O8 Pb1 Si2 Sn1 (No. 10)
functional: DFT (PBEsol)
volume: 10 Å³ per atom

Ta9SnPb2 (C2/m)
functional: r2SCAN meta-GGA
volume: 19 Å³ per atom

MgWSe4 (magnesium tungsten selenide) (No. 15)
functional: DFT-LDA
volume: 23 Å³ per atom

Ta3HfV2C6 (tantalum hafnium vanadium carbide) (No. 99)
functional: r2SCAN meta-GGA
volume: 11 Å³ per atom

CaMg3Se4 (Cm), -2.4% uniaxial strain along [010]
functional: r2SCAN meta-GGA
volume: 28 Å³ per atom

K2BaMo2O8 (potassium barium molybdenum oxide) (No. 166)
functional: WC
volume: 17 Å³ per atom

Ni-Zn-Cu-Al compound Ni4ZnCuAl2 (No. 65)
functional: DFT (PBEsol)
volume: 11 Å³ per atom

MgCuVO4 (magnesium copper vanadium oxide) (No. 63)
functional: MS0
volume: 11 Å³ per atom

wurtzite aluminum monophosphide (No. 186)
functional: GFN1-xTB (tight binding)
volume: 22 Å³ per atom

Al2 Ga2 P3 Sb1 (No. 5), at a pressure of 1.5 GPa
functional: r2SCAN meta-GGA
volume: 22 Å³ per atom

TiMoCu (P4/nmm)
functional: optPBE-vdW
volume: 15 Å³ per atom

As1 B4 P2 Sb1 (No. 156)
functional: mBEEF
volume: 14 Å³ per atom